First-principles data

Compound & Symmetry & Case & Theory & Remark & Substitution energy [eV] \\
\hline
Ti5Ge3 & P63/mcm & Hf substituting for Ti (8-fold site), 1 in 20 & GGA-PBEsol & - & 0.57 \\
NiAs-type SnCu & - & zinc at the copper position (Zn_Cu), 1 in 16 & GGA-PBE & doubtful: it includes the strain energy of another functional's geometry & 0.24 \\